Computed values

Task: estimate the HSE result for Tl₂SnCl₆ (Fm3̄m, No. 225).
Answer: calculated smallest direct gap 3.78 eV